DFT results

Re3H (rhenium hydride) (space group No. 164) by r²SCAN → mass per unit volume 20.27 g/cm^3, energy relative to the most stable decomposition products 19 meV per atom, E_coh per atom 6.22 eV/atom, density of states at the Fermi level 0.46 per eV per atom
Ba5CaP3 (barium calcium phosphide) (space group No. 157) by r²SCAN → mass per unit volume 3.11 g/cm^3, energy relative to the most stable decomposition products 44 meV per atom, E_coh per atom 3.52 eV/atom, density of states at the Fermi level 0.45 per eV per atom
F7OP (space group No. 1) by r2SCAN+rVV10 → mass per unit volume 2.47 g/cm^3, energy relative to the most stable decomposition products 43 meV per atom, E_coh per atom 3.28 eV/atom
ZnSb (zinc antimonide) (space group No. 58) by r²SCAN → mass per unit volume 6.06 g/cm^3, E_coh per atom 2.08 eV/atom [measured: ZnSb (orthorhombic, Pbca): density = 6.41 g/cm³ (specific gravity)]
V2Mo3O14 (vanadium molybdenum oxide) (space group No. 5) by r2SCAN+rVV10 → mass per unit volume 3.83 g/cm^3, energy relative to the most stable decomposition products 85 meV per atom, E_coh per atom 5.73 eV/atom
2H-CuAlO2 (space group P63/mmc) by r²SCAN → mass per unit volume 5.14 g/cm^3, energy relative to the most stable decomposition products -27 meV per atom, E_coh per atom 5.58 eV/atom [measured: CuAlO2 (rhombohedral, R-3m): density = 5.104 g/cm³ (X-ray)]
KZrS2 (potassium zirconium sulfide) (space group No. 166) by r²SCAN → mass per unit volume 3.59 g/cm^3, energy relative to the most stable decomposition products 2 meV per atom, E_coh per atom 4.87 eV/atom, density of states at the Fermi level 0.41 per eV per atom
Hf15O32Si (space group No. 82), no spin by r²SCAN → mass per unit volume 10.00 g/cm^3, E_coh per atom 7.68 eV/atom
Y3RhO (yttrium rhodium oxide) (space group No. 62) by r²SCAN → mass per unit volume 6.29 g/cm^3, energy relative to the most stable decomposition products 27 meV per atom, E_coh per atom 5.80 eV/atom, density of states at the Fermi level 0.80 per eV per atom
Ca2RuC18H18Br6 (space group No. 147) by r2SCAN+rVV10 → mass per unit volume 2.79 g/cm^3, energy relative to the most stable decomposition products 68 meV per atom, E_coh per atom 4.85 eV/atom
ZnTi4N5 (zinc titanium nitride) (space group No. 87) by r²SCAN → mass per unit volume 5.68 g/cm^3, energy relative to the most stable decomposition products 57 meV per atom, E_coh per atom 5.96 eV/atom, density of states at the Fermi level 0.27 per eV per atom
WC (space group Fm-3m) by r²SCAN → mass per unit volume 15.66 g/cm^3, energy relative to the most stable decomposition products 496 meV per atom, E_coh per atom 7.48 eV/atom, density of states at the Fermi level 0.50 per eV per atom [measured: WC (hexagonal, P-6m2): density = 15.6 g/cm³, cohesive energy = 8.31 eV per atom (atomization energy from thermochemical data at 298 K)]
Ga4V2O9 (space group P-3c1) by r2SCAN+U → mass per unit volume 5.89 g/cm^3, energy relative to the most stable decomposition products 41 meV per atom
CoBe4Al (space group P-6m2) by r²SCAN → mass per unit volume 3.80 g/cm^3, energy relative to the most stable decomposition products 93 meV per atom, E_coh per atom 4.15 eV/atom, density of states at the Fermi level 0.09 per eV per atom
CuBe2AlTe4 (copper beryllium aluminum telluride) (space group No. 121) by r2SCAN+rVV10 → mass per unit volume 5.18 g/cm^3, energy relative to the most stable decomposition products 17 meV per atom, E_coh per atom 3.61 eV/atom
Lu2SnS5 (lutetium tin sulfide) (space group No. 44) by r²SCAN → mass per unit volume 5.21 g/cm^3, energy relative to the most stable decomposition products 32 meV per atom, E_coh per atom 4.94 eV/atom
LiYH4 (lithium yttrium hydride) (space group No. 88) by r²SCAN → mass per unit volume 2.54 g/cm^3, energy relative to the most stable decomposition products 79 meV per atom, E_coh per atom 3.06 eV/atom
wolframite-type ScTaO4 (space group P2/c) by r²SCAN → mass per unit volume 6.89 g/cm^3, energy relative to the most stable decomposition products -71 meV per atom, E_coh per atom 7.37 eV/atom
Be2Ga2SnO7 (beryllium gallium tin oxide) (space group No. 36) by r²SCAN → mass per unit volume 4.78 g/cm^3, energy relative to the most stable decomposition products 106 meV per atom, E_coh per atom 5.26 eV/atom
zinc-blende BeTe by PBEsol → mass per unit volume 5.15 g/cm^3, energy relative to the most stable decomposition products -351 meV per atom [measured: density = 5.09 g/cm³ (zincblende, calculated (X-ray) density)]
AgFeV2O7 (space group P-1) by r2SCAN+U → mass per unit volume 4.42 g/cm^3, energy relative to the most stable decomposition products -3 meV per atom
intermetallic Ga3Al (space group No. 221) by PBEsol → mass per unit volume 5.70 g/cm^3, energy relative to the most stable decomposition products 30 meV per atom, density of states at the Fermi level 0.39 per eV per atom
CdTiO3 (cadmium titanium oxide) (space group No. 161) by r²SCAN → mass per unit volume 6.12 g/cm^3, energy relative to the most stable decomposition products 30 meV per atom, E_coh per atom 5.37 eV/atom [measured: CdTiO3 (orthorhombic, Pnma): density = 6.5 g/cm³ (298 K)]
LiBeSb (lithium beryllium antimonide) (space group No. 186) by r2SCAN+rVV10 → mass per unit volume 4.54 g/cm^3, energy relative to the most stable decomposition products 14 meV per atom, E_coh per atom 3.09 eV/atom